First-principles data

A Br-for-Si substitution in FeSi-type RuSi (1 in every 16 substituted) was studied in LAK (remark: doubtful: it includes the strain energy of another functional's geometry), where its substitution energy equals 5.07 eV.
Within PBEsol, the (001) surface of WPt3Ni in C2/c (8.8 Å film) is found to have a density of states within about 0.2 eV of the Fermi level of 0.922 states/eV per atom.
Within r2SCAN+D3(BJ), a sheet of ZrPtSe4 in C2/m (2 layers) is found to have a cleavage energy of 0.37 J/m2.
Within PBEsol, tetragonal AmOCl(100) in No. 129 (3.9 Å thick layer) (remark: doubtful) is found to have a work function of 4.69 eV.
Within HSE06, a Pt-for-Pd substitution in tetragonal NdPdSb₂ in No. 129 (25% Pt doping) is found to have a density of states within about 0.4 eV of the Fermi level of 0.480 states/eV per atom, a spin polarisation near the Fermi level of 1.80 %, a net spin moment of the cell of 13.05 μB and a largest spin moment on one atom of 3.092 μB.
Within TM, the (110) surface of PtZnIn in F-43m (10.9 Å film) is found to have a work function of 4.33 eV.
Within BLYP, Co substituting for Cu (site 3 of 4) in AgCu4 in P4/nmm (12.5% Co) is found to have a density of states within about 0.4 eV of the Fermi level of 0.479 states/eV per atom, a spin polarisation near the Fermi level of -40.47 %, a net spin moment of the cell of 1.514 μB and a largest spin moment on one atom of 1.611 μB.
Within r²SCAN, a vanadium-for-Ge substitution in thortveitite-type Sc₂Ge₂O₇ in No. 12 (12.5% V doping) (remark: doubtful) is found to have a calculated widest gap near the Fermi level of 2.653 eV.